First-principles data

alpha-Al₂O₃ (No. 167), Al-site Os (Os_Al), in its lowest form at each charge by DD-r2SCAN (remark: not checked against measurements) -> transition level above valence band (0/-1) 6.07 eV, pressure coefficient of the transition level's height above the valence band (0/-1) 9 meV/GPa, pressure coefficient of the transition level's depth below the conduction band (0/-1) 41 meV/GPa